Simulation summary

## CdZn5S6 in P3m1, at 0.5 GPa
HSE06@PBE results
calculated band-gap energy: 2.66 eV